Computed values

At the transition-state theory on HSE06-D3(BJ)//r2SCAN+rVV10 level, tetrakis(dimethylamido)hafnium adsorbed on a full inhibitor layer of (dimethylamino)trimethylsilane (bound by SiMe3(NMe2) + H* → SiC3H9* + C2H7N; 2.0 per nm²), less one molecule per cell, on β-phase Si$_3$N$_4$(0001) covered by 6.0 OH and 6.0 NH per nm² (surface cell area 1.50 nm²) (remark: not checked against measurements; the slab has a lower form; with estimated vibrations) shows an Arrhenius desorption activation energy of the intact molecule at 250 °C of 1.31 eV, a decadic logarithm of the molecular desorption rate constant in s⁻¹ at 150 °C of 4.2, a decadic logarithm of the molecular desorption rate constant in s⁻¹ at 250 °C of 7.2 and a decadic logarithm of the molecular desorption rate constant in s⁻¹ at 350 °C of 9.2.

At the RPBE//r2SCAN+rVV10 level, the reaction 1/2 H2(g) → H(surface) on initially bare Ni(111), after adsorbing 14.4 H per nm² (0.62 nm² cell) (remark: r2SCAN+rVV10 missed its lab check; its electronic state is in doubt) shows a mean differential reaction energy over the range from zero to this coverage of -0.33 eV and an average reaction energy from 9.6 per nm² to this coverage of -0.22 eV.

At the DFT (LDA) level, polar orthorhombic (Pca21) ZrO2 with Sn on 3.12% of the cation sites (stress-free, one quasi-random Zr31SnO64 cell) (remark: not checked against measurements) shows a B$_H$ of 220 GPa and a shear modulus (Voigt–Reuss–Hill average) of 109 GPa.

According to HISS, aluminum replacing silicon in orthorhombic Si$_2$N$_2$O (space group Cmc2$_1$) (net magnetization 1 μB (q = 0), 0 μB (q = -1)) (remark: such values missed their lab check) has a vertical photoluminescence energy for electron capture at charge 0 of 4.96 eV, a vertical absorption energy for exciting an electron from the defect at charge -1 to the conduction band of 7.24 eV, a classical (Franck-Condon) emission energy for radiative hole capture at charge -1 of 0.19 eV and a vertical optical ionization energy, hole to the valence band, initial charge state 0 of 2.47 eV.